According to DFT (PBEsol), monoclinic RbTl2InBr4 (space group P2/m, No. 10) has a lowest optical-branch frequency at the BZ center (negative for an imaginary mode) of 14.93 1/cm, an orientationally averaged electronic relative permittivity εr,∞ of 4.734 and a n∞ (orientational average) of 2.176.
According to PET-OMat-S (machine-learned potential), tetragonal CaPdAuP2 (space group I-4m2, No. 119) has a lowest optical-branch frequency at the BZ center (negative for an imaginary mode) of 41.88 1/cm.
At the DFT (r2SCAN) level, rhombohedral Al5AsSb4 (space group R3m, No. 160) shows a lowest optical-branch frequency at the BZ center (negative for an imaginary mode) of 40.74 1/cm, an isotropic average of the lattice thermal conductivity tensor at 300 K of 37.25 W/m·K, a lattice thermal conductivity perpendicular to the c axis at 300 K of 41.39 W/m·K and an average lattice thermal conductivity of the isotopically pure crystal at 300 K of 38.23 W/m·K.
According to DFT (PBEsol), tetragonal TiMoRu (space group P4/nmm, No. 129) has a lowest optical-branch frequency at the BZ center (negative for an imaginary mode) of 103.9 1/cm, a 300 K lattice-scattering resistivity in the basal plane of 17.61 micro-ohm cm, a 300 K lattice-scattering resistivity along c of 42.48 micro-ohm cm, a λe-ph of 0.485 and an electron MFP at 300 K of 6.502 nm.
According to DFT (PBEsol), tetragonal Zn3Ir (space group I4/mmm, No. 139) has a lowest optical-branch frequency at the BZ center (negative for an imaginary mode) of 97.75 1/cm.
According to DFT (PBEsol), cubic TaAgCo4 (space group F-43m, No. 216) has a lowest optical-branch frequency at the BZ center (negative for an imaginary mode) of 137.1 1/cm.
According to DFT (r2SCAN), trigonal SrOs2O6 (space group P-31m, No. 162) has a lowest optical-branch frequency at the BZ center (negative for an imaginary mode) of 102.0 1/cm.
According to hybrid DFT (HSE06), orthorhombic Rh2AuZn3 (space group Cmmm, No. 65) has a lowest optical-branch frequency at the BZ center (negative for an imaginary mode) of 78.76 1/cm.
According to DFT (r2SCAN), orthorhombic Ba2WO5 (space group Pnma, No. 62) (+3.6% strain along the [100] axis, no transverse cell relaxation) has a lowest optical-branch frequency at the BZ center (negative for an imaginary mode) of -75.22 1/cm, an orientationally averaged electronic relative permittivity εr,∞ of 4.112 and a n∞ (orientational average) of 2.028.
At the PET-OMAD-S (machine-learned potential) level, tetragonal RbInS2 (space group I-4m2, No. 119) shows a lowest optical-branch frequency at the BZ center (negative for an imaginary mode) of 63.21 1/cm, an isotropic average of the lattice thermal conductivity tensor at 300 K of 2.207 W/m·K, a lattice thermal conductivity perpendicular to the c axis at 300 K of 2.728 W/m·K, a κph ∥ c at 300 K of 1.166 W/m·K and an average lattice thermal conductivity of the isotopically pure crystal at 300 K of 2.222 W/m·K.
At the PET-OMat-S+D3(BJ) (machine-learned potential) level, monoclinic NaAlSe2 (space group C2/c, No. 15) (-0.8% (001) biaxial strain) (remark: doubtful: it relaxed to a cell whose proportions differ from the given one's by over 8%) shows a lowest optical-branch frequency at the BZ center (negative for an imaginary mode) of 80.95 1/cm.
According to hybrid DFT (HSE06), BaCuGa (space group P-6m2) (on the lattice of BaPdGa) has a lowest optical-branch frequency at the BZ center (negative for an imaginary mode) of 84.27 1/cm.
At the hybrid DFT (HSE06) level, rock-salt NbC (space group Fm-3m) (+1.5% uniaxial strain along [111]) shows a lowest optical-branch frequency at the BZ center (negative for an imaginary mode) of 535.4 1/cm.
At the PET-MAD-S 1.6 (machine-learned potential) level, Ti2Sn (space group P63/mmc) shows a lowest optical-branch frequency at the BZ center (negative for an imaginary mode) of 108.9 1/cm.
At the SevenNet-0 (machine-learned potential) level, cubic Sr3ZnN (space group Pm-3m, No. 221) shows a lowest optical-branch frequency at the BZ center (negative for an imaginary mode) of 54.54 1/cm.
According to DFT (PBEsol), tetragonal gadolinium oxybromide (GdOBr) (space group P4/nmm, No. 129) has a lowest optical-branch frequency at the BZ center (negative for an imaginary mode) of -185.5 1/cm.